When Ti diffusion along the (21-31) twin boundary in hcp Ru is calculated with RPBE (remark: the same calculation in r2SCAN missed its lab check), the segregation energy from its most stable site in bulk Ru (negative if bound) is -0.48 eV.